* amorphous InGaZnO_x (In/Ga/Zn molar ratio 3/2/1), O atom (neighbours In at 2.11 Å (which has 5 O), In at 2.11 Å (4 O), In at 2.16 Å (6 O); 2.92 Å from the defect) at an O vacancy (charge +1; the missing O was bonded to 2 In and 1 Ga; nearest metals In at 1.8 Å, In at 2.1 Å, Ga at 2.3 Å, In at 3.0 Å and Ga at 3.4 Å): LAK on r²SCAN geometries (remark: a learned potential made the glass; it may ionize in a larger cell; this form is never the stable one in HSE06) net s spin on the atom (in its PAW sphere) 0.005 electrons, net p spin on the atom (in its PAW sphere) 0.067 electrons
* single Ga atom on freestanding monolayer h-BN with a tetravacancy (one B and its three nearest neighbours missing), landing site, 68 atoms in the sheet supercell: HSE06+rVV10 on r²SCAN+rVV10 geometries highest filled level relative to the vacuum (on the atom's side) -3.74 eV, lowest empty level relative to the vacuum (on the atom's side) -2.57 eV
* loss of one Au atom from Au(OH) to give OH in the gas phase: ωB97M-V//ωB97X-D3(BJ) (remark: not checked against measurements) bond dissociation energy at 0 K 2.32 eV
* the aqueous cleavage of the Ga-O bond of Ga(OH)2(H2O)-OGa(OH)2(H2O) (a cluster model of Ga2O3) by NH2OH (by its O), 3 further explicit waters, etchant at 1 mol/L, a path on which the metal first binds the new group: r²SCAN-D4/SMD//B3LYP-D4 (remark: this method missed its lab check; includes the metal's uptake of water; the metal may hold too few waters; forms with a further bridge, which can be much lower, were left out) Gibbs energy of the product complex relative to the separated reactants (25 °C) -7.7 kJ/mol
* amorphous InGaZnO_x (In/Ga/Zn molar ratio 2/1/1), O atom (bonded to 1 In and 2 Ga at 1.87 to 2.10 Å), defect-free, melt-quenched sample 1: DFT-r2SCAN (remark: such values missed their lab check; a learned potential made the glass) quadrupole coupling C_Q of ¹⁷O 4.03 MHz, field-gradient asymmetry η 0.21
* B_i at the CoSi2(111)/3C-SiC(111) CSL interface (both surfaces Si-terminated), solute coverage 1 atom per 1.10 nm², 9:13 coincidence cell, 13.9° rotation, SiC strained 1.5% and 1.5%: DFT-r2SCAN (remark: this method missed its lab check; an idealized interface, with no sites tried inside the SiC) Rice-Wang change in the work of separation per solute atom (negative if embrittling) (solute on the CoSi2 fracture surface) 0.93 eV, change in the work of separation per area (solute on the CoSi2 fracture surface) 0.14 J/m²
* bare Mo(110) surface, O atom (bonded to 3 Mo of the surface) of reacted N2O (split into N2 (on Mo) and O (on Mo)), surface coverage 0.89 nm⁻²: r²SCAN+rVV10 (remark: other products may be lower) shortest bond length O-Mo (to the surface) 2.01 Å, longest bond length O-Mo (to the surface) 2.06 Å, height above the adsorbate-free surface's top heavy atom 1.2 Å
* the aqueous cleavage of the Si-O bond of Si(OH)3-OPO(OH)2 (a cluster model of phosphosilicate glass) by water, 3 further explicit waters, in pure water, associative path: ωB97M-V/SMD//B3LYP-D4 (remark: this method missed its lab check; in ωB97M-V/SMD it lies below a neighboring minimum, so is no barrier from that side) Gibbs energy of the first transition state relative to the separated reactants (Si-O forms, 25 °C) 10.6 kJ/mol
* pristine W(110), reaction MoO2Cl2 → MoO2Cl* + Cl* at a full inhibitor layer of acetic acid (bound by AcOH → C2H3O2* + ½ H2; 7.4 per nm²), less one molecule per cell,, 10 Pa gas pressure, 1.48 nm² cell: transition-state theory on optB88-vdW//r²SCAN+rVV10 (remark: not checked against measurements; a product has no bond to the surface, and might desorb; an unconfirmed saddle; the inhibitors move aside, over an unknown barrier; the product can fall back, so it assumes a further step that takes 1 s; with estimated vibrations) log10 of the net rate per site in s⁻¹, ignoring competing reactions (250 °C) -17.9, log10 of the net rate per site in s⁻¹, ignoring competing reactions (400 °C) -17.1, log10 of the net rate per site in s⁻¹, ignoring competing reactions (550 °C) -16.5
* acetone adsorbed on bare Ir(111), undissociated, 0.98 molecules/nm²: r²SCAN+rVV10 shortest bond from adsorbate O to surface Ir 2.13 Å, largest change in C-C bond length on adsorption -0.030 Å, largest change in C-O bond length on adsorption 0.027 Å, largest change in C-H bond length on adsorption 0.013 Å
* dissociation of an isolated SnH(SiH3) molecule into Sn(SiH3) and H⁻ upon capture of a free electron: ωB97M-V//ωB97X-D3(BJ) (remark: not checked against measurements) thermochemical threshold energy at 0 K 1.79 eV
* clean TiN (100) facet, MoO2Cl2 adsorbed on a full inhibitor layer of benzenethiol (bound by PhSH → C6H5S* + ½ H2; 2.8 per nm²), 10 Pa gas pressure, 1.78 nm² cell: transition-state theory on optB88-vdW//r²SCAN+rVV10 (remark: not checked against measurements; with estimated vibrations) log10 of the equilibrium fractional coverage by the intact molecule, ignoring reactions (400 °C) -5.3